Q: What does GW (G₀W₀@PBE) give for cubic ordered Ge$_{0.5}$Si$_{0.5}$O$_2$ (No. 216)?
A: The calculated band gap is 7.60 eV.

Task: estimate the rSCAN result for MoNaS3 (Pm-3m).
Answer: calculated band gap 0.00 eV